At the r2SCAN+rVV10 shifted to the HSE06 gap level, C$_{14}$H$_{11}$N$_3$O$_4$ (P2$_1$, no. 4) shows a principal refractive index at 589 nm (43° from a) of 1.61, an index of refraction for b-polarized light (589 nm) of 1.97 and a n at 589 nm along the indicatrix axis 42° from the crystallographic c axis of 2.06.
According to r2SCAN+rVV10 shifted to the HSE06 gap, K$_2$BaThTe$_4$ (P2/m, no. 10) has a n at 589 nm along the indicatrix axis 35° from the crystallographic c axis of 2.52, an index of refraction for b-polarized light (589 nm) of 2.76 and a principal refractive index at 589 nm (16° from a) of 2.77.
At the r2SCAN shifted to the HSE06 gap+SOC level, Cs$_4$Rb$_2$BiAs (P-6m2, no. 187) shows an index of refraction at 589 nm for light polarized perpendicular to the c-axis of 1.96 and a refractive index n$_c$ at 589 nm of 2.29.
According to r2SCAN+rVV10 shifted to the HSE06 gap, Rb$_3$Pr$_2$TbS$_6$ (C2/m, no. 12) has a n(589 nm, E ⊥ ab) of 2.18, an index of refraction for b-polarized light (589 nm) of 2.31 and a refractive index n along [100] at λ = 589 nm of 2.31.
According to r2SCAN shifted to the HSE06 gap, SrV3O9 (C2221) has a refractive index n along [100] at λ = 589 nm of 2.01, an index of refraction for b-polarized light (589 nm) of 0.62 and a refractive index n$_c$ at 589 nm of 1.90.
According to r2SCAN shifted to the HSE06 gap, Sr$_3$Sc$_2$MoO$_9$ (C2/m, no. 12) has a n at 589 nm along the indicatrix axis 27° from the crystallographic c axis of 2.25, an index of refraction for b-polarized light (589 nm) of 2.26 and a principal refractive index at 589 nm (46° from a) of 2.26.
According to r2SCAN shifted to the HSE06 gap, Ca$_3$GeO$_4$Cl$_2$ (Pnma, no. 62) has a refractive index n along [100] at λ = 589 nm of 1.76, an index of refraction for b-polarized light (589 nm) of 1.75 and a refractive index n$_c$ at 589 nm of 1.76.
At the r2SCAN shifted to the HSE06 gap level, Ca$_2$PdF$_6$ (P4$_2$/mnm, no. 136) shows an index of refraction at 589 nm for light polarized perpendicular to the c-axis of 1.50 and a refractive index n$_c$ at 589 nm of 1.53.